[GGA-PBEsol] (101)-oriented alpha-cristobalite SiO2 with 4.9 Q3 Si-OH surface sites per nm², band of the C-H stretch of CH3 bonded to C (mixed with the antisymmetric C-H stretch of CH2 bonded to C and Zn; one mode per cell) at the reacting site after the step Hf-O-H* + ZnEt2 → Hf-O-ZnEt* + C2H6 (earlier: HfCl4 binds at O-H and loses Cl as HCl, then H2O replaces the grafted group's Cl with OH, releasing HCl (three times)), 1.6 nm² cell (remark: such values missed their lab check in r2SCAN+rVV10; another conformer than in r2SCAN+rVV10; the product may have lower forms): harm. freq. = 3002 cm⁻¹